Simulation summary

Formula; Symmetry; System; Functional; Remark; Result
tetragonal ordered Zr₀.₅Ti₀.₅N; P4/mmm, No. 123; neutral Zr vacancy (V_Zr), in-plane strain: +1.5% biaxial, plane: (001), cell size: 32 atoms, μ_i = μ_i(pure element); r2SCAN meta-GGA; doubtful: it includes the strain energy of another functional's geometry; defect formation enthalpy ΔH_f 3.56 eV
L21 Ni₂MgSn(110); -; 8.6 Å thick; SevenNet-0 (machine-learned potential); -; E_surf 0.80 J/m^2